First-principles data

| Formula | Space group | Case | Functional | Length of the most stretched W–C bond at 10% mean linear strain [angstrom] |
|---|---|---|---|---|
| CW | #187 | WC structure type, triaxial (hydrostatic) tensile loading | r2SCAN meta-GGA | 2.414 |